An O atom (bonded to 1 In, 1 Ga and 1 Zn; to 2 In, 1 Ga and 1 Zn without the defect; 3.05 Å from the defect) at interstitial H (charge -1; as a hydroxyl; nearest metals Ga at 2.2 Å, In at 2.6 Å, In at 2.6 Å, Zn at 2.9 Å and In at 3.4 Å) in a-InGaZnO4 (cooling rate 270 K/ps) was studied in DFT-r2SCAN (remark: such values missed their lab check; a learned potential made the glass; it may ionize in a larger cell; metals trap two of the electrons, and in HSE06 such forms are almost never as stable as charge +1), where its ¹⁷O quadrupole coupling C_Q (eQV_zz/h) equals 5.64 MHz and its ηQ equals 0.25.